Simulation summary

compound & space group & functional & result \\
\hline
monoclinic hafnium titanium nitride (HfTi$_{7}$N$_{8}$) & P2/m & DFT-r2SCAN & volume per atom 9.8 Å^3/atom \\
K2Pb2PSb & P3m1 & DFT-PBEsol & computed direct gap E$_{g}$,dir 0.279 eV \\